First-principles data

| Compound | System | Functional | Remark | Result |
|---|---|---|---|---|
| initially bare WO3(001) (monoclinic phase) + 0.9 HF/nm² adsorbed | reaction HF(g) → HF(surface, split or whole), 1.08 nm² slab cell | r2SCAN+rVV10 | not checked against measurements | mean reaction energy between zero coverage and this coverage -0.87 eV |
| initially bare Si(111), with adatoms and rest atoms (2×2), after adsorbing 1.3 F per nm² | reaction HF(g) → F(surface) + 1/2 H2(g), 1.53 nm² cell | RPBE//r2SCAN+rVV10 | r2SCAN+rVV10 missed its lab check on metals | mean reaction energy between zero coverage and this coverage -1.66 eV |
| (10-10) surface of AlN, capped with one NH2 per top-layer Al and one H per top-layer N, in which 1.1 NH2 per nm² have been replaced by Br | reaction NH2(surface) + HBr(g) → Br(surface) + NH3(g), 0.93 nm² slab cell | r2SCAN+rVV10 | not checked against measurements | mean reaction energy between zero coverage and this coverage -0.97 eV |
| amorphous Si2N2O surface carrying 1.7 NH2, 3.4 OH and 3.4 NH per nm², with 5.1 HCl per nm² adsorbed | reaction HCl(g) → HCl(surface, split or whole), 1.18 nm² slab cell | r2SCAN+rVV10 | not checked against measurements; a rebuilt layer, which a real surface needn't reach; its edge-sharing tetrahedra may be unusually reactive; one patch of a glass that a learned potential made; the starting surface has a lower form | mean reaction energy between zero coverage and this coverage -1.24 eV; mean ΔE_rxn from 3.4 nm⁻² up to this coverage -0.92 eV |
| F/Rh(100) with 13.9 F atoms nm⁻² adsorbed on the originally clean surface | reaction F(g) → F(surface), 1.15 nm² slab cell | RPBE//r2SCAN+rVV10 | r2SCAN+rVV10 missed its lab check | mean reaction energy between zero coverage and this coverage -3.06 eV |
| initially bare NbN(100), after adsorbing 15.5 H per nm² | reaction 1/2 H2(g) → H(surface), 0.78 nm² cell | rev-vdW-DF2//r2SCAN+rVV10 | not checked against measurements; a rebuilt layer, which a real surface needn't reach | mean reaction energy between zero coverage and this coverage -0.09 eV; mean ΔE_rxn from 10.3 nm⁻² up to this coverage -0.16 eV |
| HF-covered 4H-SiC(11-20) (0.9 HF per nm², starting from the bare surface) | reaction HF(g) → HF(surface, split or whole), 1.07 nm² slab cell | RPBE//r2SCAN+rVV10 | r2SCAN+rVV10 missed its lab check on metals | mean reaction energy between zero coverage and this coverage -3.29 eV |
| initially bare Si0.5Ge0.5(100), with buckled dimers (p(2×2)), after adsorbing 13.1 O per nm² | reaction H2O(g) → O(surface) + H2(g), 1.23 nm² cell | HSE06//r2SCAN+rVV10 | r2SCAN+rVV10 missed its lab check on metals; a rebuilt layer, which a real surface needn't reach; one random arrangement of the alloy | mean reaction energy between zero coverage and this coverage -1.40 eV |
| rearranged, initially bare m-ZrO2(001) slab with O replaced at an areal density of 8.4 nm⁻² by 2 F per O | reaction O(surface) + F2(g) → 2 F(surface) + 1/2 O2(g), 1.07 nm² slab cell | HSE06//r2SCAN+rVV10 | not checked against measurements; a rebuilt layer, which a real surface needn't reach | mean reaction energy between zero coverage and this coverage -5.01 eV |
| S/Ru(10-10) with 4.4 S atoms nm⁻² adsorbed on the originally clean surface | reaction 1/2 S2(g) → S(surface), 0.92 nm² slab cell | RPBE//r2SCAN+rVV10 | r2SCAN+rVV10 missed its lab check; r2SCAN+rVV10's magnetism here may be an artefact | mean reaction energy between zero coverage and this coverage -2.98 eV; mean ΔE_rxn from 2.2 nm⁻² up to this coverage -2.96 eV |
| 1L-MoS2 after adsorption of 5.7 H/nm² | reaction 1/2 H2(g) → H(surface), 1.40 nm² slab cell | r2SCAN+rVV10 | not checked against measurements; a rebuilt layer, which a real surface needn't reach; its electronic state is in doubt | mean reaction energy between zero coverage and this coverage 1.06 eV; mean ΔE_rxn from 2.9 nm⁻² up to this coverage 1.03 eV |
| initially bare α-quartz SiO2(0001), closed by siloxane bridges, after replacing 4.9 O per nm² by 2 Cl each | reaction O(surface) + Cl2(g) → 2 Cl(surface) + 1/2 O2(g), 1.44 nm² cell | r2SCAN+rVV10 | not checked against measurements; a rebuilt layer, which a real surface needn't reach | mean reaction energy between zero coverage and this coverage 0.27 eV |